Calculations on a neutral Sc-on-Pt antisite (next to 2 Si) in Sc3Pt7Si4 (P-1) (28-atom cell, from the pure elements) with PET-OMat-S (machine-learned potential) yield a defect formation energy of 0.7 eV.